Simulation summary

G0W0@ωB97X-D3(BJ)//ωB97X-D3(BJ) predicts that gaseous In(MeCp)Me2 (name: dimethyl(methylcyclopentadienyl)indium) (remark: not checked against measurements) has a binding energy of occupied level 20 (counted from the highest, with levels of like energy grouped) of 26.3 eV.
r2SCAN+rVV10 predicts that the reaction Si-O + CH3OH → Si-OCH3 + H-O of one molecule with one Si-O bond in glassy HfSiO4 (unreacted host alone, at one 1.6 Å bond selected for a low saddle-point energy, between the attacked Si (bonded to 4 O) and the leaving O (bonded to 2 Si, bond angle 130°)) (remark: a learned potential made the glass) has a Bader charge of the attacked Si of 3.25 e and a Bader charge of the leaving O of -1.63 e.